First-principles data

When BiSe4U (space group C2/m) is calculated with r2SCAN+rVV10, the electron m* at 13° relative to the c axis is 3.1 m_0, the conduction-band effective mass along b is 4.4 m_0 and the me* (13° from a*) is 12 m_0.
When Ge2O5Sr (space group C2/c) is calculated with r²SCAN (remark: elastically unstable), the C44 is -13.0 GPa, the C55 is 80.3 GPa, the C66 is 54.8 GPa, the C15 is 42.8 GPa, the C25 is 3.5 GPa and the C35 is -12.8 GPa.
We ran r2SCAN+U shifted to the HSE06 gap on MoO6TaV2 (space group R3) and found that its ordinary refractive index at 589 nm is 2.87 and its RI at 589 nm (along c) is 2.89.
When MnMo5Ta6 (space group Immm) is calculated with r²SCAN, the D(EF) with spin-orbit interaction is 0.62 per eV per atom.